Calculated properties

With r2SCAN+U, we obtain for a neutral Fe vacancy in K2FeP2O7 in P-421m (Fe-rich) a Δμ_tot of 6 Bohr magnetons.
Calculations on the (10-1) face of RbMnF4·H2O in C2/c (H-terminated, with HO beneath, from the bulk band edges) with HSE06 yield a VBM depth below vacuum of 7.3 eV.
Calculations on TaBS in P-3m1 with r2SCAN+rVV10 yield an energy cost of exfoliation per unit area (ΔE_exf) of 23.9 meV/Å^2, an exfoliation energy E_exf of 35 meV per atom, an exfoliation energy relative to a lower-energy bulk stacking of 25.1 meV/Å^2, a Fermi-level DOS of the isolated layer of 0.15 per eV per atom and a monolayer work function of 5.52 eV.
With HSE06, we obtain for the (010) face of Ba2ZnSi2O7 in C2/c (terminated by 2 Ba, with 2 O beneath, from the bulk band edges) a VBM depth below vacuum of 4.7 eV.